Simulation summary

Task: estimate the SevenNet-l3i5 (machine-learned potential) result for VCr2N3 (vanadium chromium nitride) (R32, #155).
Answer: lowest ω_opt(Γ) (< 0 if imaginary) 200.7 cm⁻¹

Q: What does Stillinger-Weber (force field) give for CdZnSe2 (P63mc) (-1.5% biaxial strain in the (0001) plane)?
A: The lowest ω_opt(Γ) (< 0 if imaginary) is 45.30 cm⁻¹.

Task: estimate the PBE result for WPt3 intermetallic (I4/mmm, #139) (-2.25% isotropic strain within the (001) plane).
Answer: lowest ω_opt(Γ) (< 0 if imaginary) 108.6 cm⁻¹

Task: estimate the Vashishta (force field) result for InP (indium phosphide) ((001) in-plane biaxial strain of -4.5%, no out-of-plane cell relaxation).
Answer: lowest ω_opt(Γ) (< 0 if imaginary) 392.2 cm⁻¹

Q: What does SevenNet-l3i5+D3(BJ) (machine-learned potential) give for Mg2SnTiO6 (magnesium tin titanium oxide) (Pmm2, #25)?
A: The lowest ω_opt(Γ) (< 0 if imaginary) is -121.0 cm⁻¹.

Task: estimate the PET-OMAD-S (machine-learned potential) result for TaNbC2 (tantalum niobium carbide) (P-6m2, #187).
Answer: lowest ω_opt(Γ) (< 0 if imaginary) 100.8 cm⁻¹

Q: What does PBE give for CuPt-ordered Ga2PAs?
A: The lowest ω_opt(Γ) (< 0 if imaginary) is 69.15 cm⁻¹.

Task: estimate the PET-MAD-S 1.6 (machine-learned potential) result for pyrite-type PtSb2 (Pa-3, #205).
Answer: lowest ω_opt(Γ) (< 0 if imaginary) 68.37 cm⁻¹

Task: estimate the PBEsol result for NbP (niobium phosphide) (I4_1md, #109) (-2% isotropic strain within the (110) plane).
Answer: lowest ω_opt(Γ) (< 0 if imaginary) 192.3 cm⁻¹

Q: What does MACE-MPA-0 (machine-learned potential) give for Sn2PbZrO6 (Fm-3m)?
A: The lowest ω_opt(Γ) (< 0 if imaginary) is -231.9 cm⁻¹.

Task: estimate the PBEsol result for Ni2SSe (P-6m2, #187) (at a pressure of 4.5 GPa).
Answer: lowest ω_opt(Γ) (< 0 if imaginary) 106.5 cm⁻¹

Task: estimate the PET-OMat-S (machine-learned potential) result for GaInAsSb (R3m, #160).
Answer: lowest ω_opt(Γ) (< 0 if imaginary) 40.19 cm⁻¹